crystal, symmetry, theory, remark, enthalpy of mixing ΔH_mix from the I-42d end members CdGeP2 and PbGeP2 [meV atom⁻¹]
CdPbGe2P4, I-4, DFT-PBEsol, doubtful: the cell and its end members may not have kept one structure, 77.61